clean Cu(111) surface versus an a-TiO2 surface with 4.1 OH groups per nm², initial uptake of tetrakis(tert-butoxo)hafnium with no inhibitor, P_prec = 10 Pa by transition-state theory on r2SCAN+rVV10 (no better than guessing on published processes) (remark: this method missed its lab check on sticking probabilities; first steps on ideal surfaces, not a film's selectivity; one patch of a glass that a learned potential made; the limits are for a further step that takes 1 s or no time; this approach missed its lab check on selectivity; uptake on TiO2 may be too high) → lower limit of log10 of the uptake rate on Cu(111) over that on TiO2 (350 °C) -3.9, upper limit of log10 of the uptake rate on Cu(111) over that on TiO2 (350 °C) -0.2